Computed values

| Formula | System | Method | Remark | Result |
|---|---|---|---|---|
| (10-10)-oriented 180° domain wall in AlN with the wurtzite structure | the zigzag inversion boundary IDB*, at +1% biaxial strain across the polar axis | r2SCAN+rVV10 | not checked against measurements | domain wall formation energy per unit area 244.4 mJ/m²; Peierls energy barrier for one-step translation of the whole domain wall 482.1 mJ/m²; critical field for barrierless motion of the entire domain wall at 0 K 26 MV/cm; polarisation change across the domain wall 260.3 μC/cm² |
| the 180° domain wall on (31-40) in wurtzite ZnSe | an IDB* with a kink every 3½ cells, whose step moves those kinks, at +3% biaxial strain across the polar axis | DFT-PBEsol | not checked against measurements | domain wall formation energy per unit area 114 mJ/m²; Peierls energy barrier for one-step translation of the whole domain wall 52.5 mJ/m²; polarisation change across the domain wall 110.0 μC/cm² |